Computed values

LaNbO4 (I41/amd) by r²SCAN → E_f -3.41 eV per atom
InGa₆P₅As₂ (R3m), -2.25% strain along the [11-20] axis, no transverse cell relaxation by r²SCAN → lowest optical-branch frequency at the BZ center (negative for an imaginary mode) 35.45 1/cm
Pb3MoO6 (R-3) by r²SCAN → E_f -1.58 eV per atom
MgLa2HfO6 (R-3) by HSEsol (remark: doubtful) → conduction-band effective mass 1.45 m₀
VRh₂Ga (P4/mmm) by PET-MAD-S 1.6 (machine-learned potential) → Hill shear modulus 82.47 GPa, VRH-averaged elastic modulus E 217.7 GPa, C11 316.9 GPa, C12 119.8 GPa, C13 166.4 GPa, C33 275.2 GPa
RbCu₃TeSe (P3m1) by WC → calculated band gap 1.30 eV
Ti₃Cu (Pm-3n) by DFT-LDA → bulk modulus B 146 GPa
Mg₂ScPt₃ (P4/mmm) by HSE → bulk modulus B 135 GPa
InGeSb2 (R-3m), on the lattice of InSnSb2 by GGA-PBEsol → lowest optical-branch frequency at the BZ center (negative for an imaginary mode) 66.10 1/cm
fluorite-type PtIn₂ by GGA-PBEsol → E_f -0.48 eV per atom
InSbS₃ (Cmc2₁) by rVV10 → E_f -0.49 eV per atom
ordered Nb₀.₅Ta₀.₅S₁.₅Se₀.₅ (P3m1) by r2SCAN+rVV10 → DOS near EF (about ±0.2 eV) 0.572 states/eV per atom
Ti₂NiAl₉ (P-1) by HSE → calculated band gap 0.00 eV
WRuAl₂ (Ama2), fixed WRuIr₂ cell by HSE03+SOC → calculated band gap 0.00 eV
chalcopyrite AgGaS₂ (I-42d), uniaxial strain ∥ [001]: +1.5% by r2SCAN+D3(BJ) → static εr 8.9 [experiment: unstrained AgGaS2 (chalcopyrite, I-42d): static permittivity 8.37]
Mg₃Ca (Pm-3m) by r²SCAN → electron-phonon resistivity at 300 K 8.0 uOhm cm
Sc₂AsSe (P6₃/mmc) by PET-OMat-S (machine-learned potential) → E_f -1.54 eV per atom
ZrTiNi (P4/nmm), on the lattice of ZrTiPd by HSE03 → lowest optical-branch frequency at the BZ center (negative for an imaginary mode) 45.75 1/cm
LiZrIrSn (F-43m) by mBEEF → conduction-band effective mass 0.98 m₀
AuCu₄In₃ (Pmm2) by GGA-PBEsol → volume per atom 17.7 Å3/atom
Y₃As₂Bi (P-3m1), (0001) biaxial strain, ε = +0.8% by r²SCAN → (0001) out-of-plane strain -0.630 %
Y2OSeF2 (R-3m) by r²SCAN → conduction-band effective mass 1.07 m₀
ordered LuAl₀.₅Ga₀.₅WO₆ (P-3) by PET-OMAD-S (machine-learned potential) (remark: without LO-TO splitting) → highest-frequency Γ mode without LO–TO splitting 948 1/cm
Sc₂OSeF₂ (R-3m), fixed Lu₂OSeF₂ cell by RS-DDH+SOC → calculated minimum direct energy gap 2.720 eV